r²SCAN run on NiPdF4 (nickel palladium fluoride) [P21/c] finished: ρ = 5.39 g/cm³, energy above the convex hull of competing phases = 12 meV/atom, cohesive energy = 3.87 eV atom⁻¹
r2SCAN+U run on KCuFeF6 [P4/nmm] finished: ρ = 3.60 g/cm³, energy above the convex hull of competing phases = 33 meV/atom
r²SCAN run on CeRhBi [Pnma] finished: average volume per atom = 23.9 Å³ per atom
derived from the RPA on formation and cohesion (on PBEsol's orbitals) run on B20 RhSi [P213] finished: −ΔHf per unit mass (RPA) = 1.115 kJ/g
r²SCAN run on ZrTcAl intermetallic [Cmcm] finished: formation energy per atom = -0.56 eV atom⁻¹
r²SCAN run on Fe6BeAs (iron beryllium arsenide) [Fm-3m] finished: formation energy per atom = -0.02 eV atom⁻¹
G0W0@r2SCAN run on AgAl3S5 (silver aluminum sulfide) [P1] finished: computed difference between the direct and fundamental G0W0 band gaps without excitonic effects = 0.28 eV
r²SCAN run on ScNiIn2 intermetallic [Cmcm] finished: net magnetization = 0.00 μ_B/atom